First-principles data

Formula; Symmetry; System; Theory; Remark; Result
LiO2Pr; P21/c, no. 14; -; r2SCAN meta-GGA; -; atomic volume 12.7 Å³ per atom
AgF4OV; P21/c, no. 14; conduction-band electrons; r²SCAN + SOC; "The undoped crystal's own electrons and holes change the coefficient by 10 μV/K or more up to 10¹⁸ per cm³ at 900 K, and the second set's often at heavier doping and lower temperature too. Those values hang on the gap, and on giving electrons and holes the same relaxation time. r2SCAN usually makes a gap too narrow. HSE06 gives these bands a gap of 3.22 eV; The electrons are so heavy that they may hop rather than move in bands, which the calculation assumes"; "Seebeck coefficient at 600 K and a carrier concentration of 1e+18 cm⁻³ -860 μV/K; Seebeck coefficient at 600 K and a carrier concentration of 1e+19 cm⁻³ -662 μV/K; Seebeck coefficient at 600 K and a carrier concentration of 1e+20 cm⁻³ -463 μV/K; Seebeck coefficient at 600 K and a carrier concentration of 1e+21 cm⁻³ -262 μV/K"
Cd2STe; I-42d, no. 122; -; r2SCAN meta-GGA; signs depend on the cell's orientation; NLO coefficient d14 -34.6 pm/V
P2S7; P-1; -; r²SCAN+rVV10; -; "average phonon frequency of the P atoms 395 cm^-1; average phonon frequency of the S atoms 246 cm^-1"
Sr2Al2SiO7; P21; -; r2SCAN meta-GGA; -; "11 component of the elastic stiffness tensor in Voigt notation 162 GPa; 12 component of the elastic stiffness tensor in Voigt notation 61.9 GPa; 13 component of the elastic stiffness tensor in Voigt notation 60.8 GPa; 22 component of the elastic stiffness tensor in Voigt notation 200 GPa; 23 component of the elastic stiffness tensor in Voigt notation 77.2 GPa; 33 component of the elastic stiffness tensor in Voigt notation 198 GPa"
CuRuTeO6; C2/c; at 300 K; r2SCAN meta-GGA; -; "median mean free path of heat-carrying phonons 25 nm; median group velocity of heat-carrying phonons 3.1 km s⁻¹; median lifetime of heat-carrying phonons 7.6 ps"
F12Sb2Sr; P-1, no. 2; -; r²SCAN+rVV10; -; formation energy -2.91 eV per atom
MnRhTiS4; Cm; -; r2SCAN meta-GGA; -; "F_vib including zero-point energy at 50 K 40 meV atom⁻¹; F_vib including zero-point energy at 100 K 38 meV atom⁻¹; F_vib including zero-point energy at 200 K 24 meV atom⁻¹; F_vib including zero-point energy at 298 K 0.0 meV atom⁻¹; F_vib including zero-point energy at 600 K -115 meV atom⁻¹; F_vib including zero-point energy at 1000 K -327 meV atom⁻¹"